DFT results

AgCuCdSnSe2S2 (P-4), superlattice with 2/2 periodicity; revPBE0; calculated energy band gap 1.48 eV